{"formula": "CoPd3Bi4", "sg": "#36", "xc": "DFT-PBE", "net magnetization [Bohr magnetons per atom]": 0.0}
{"formula": "ordered Zr0.25Ti0.75Si", "sg": "#36", "xc": "PET-OMat-S (machine-learned potential)", "volume [Å³ per atom]": 16}
{"formula": "InGa2AlAs4", "sg": "P-4m2", "xc": "DFT-r2SCAN", "volume [Å³ per atom]": 24}
{"formula": "ordered AlSe0.75S0.25", "sg": "#156", "xc": "PBE+D3(BJ)", "theoretical density [g/cc]": 3.314, "average nearest-neighbor distance [angstrom]": 2.416, "cell parameter a [angstrom]": 3.682, "c [angstrom]": 16.09, "avg. NN distance at the Al site (4 neighbors) [angstrom]": 2.453}